DFT results

1. B at the Σ7 (0001) twist grain boundary in hcp Ru, site of lowest segregation energy, one solute atom per 1.33 nm²: r²SCAN nearest Ru neighbour distance from the B solute 2.00 Å, q_Bader of the B solute -0.06 e, boron solute atomic volume from Voronoi analysis 9.4 Å³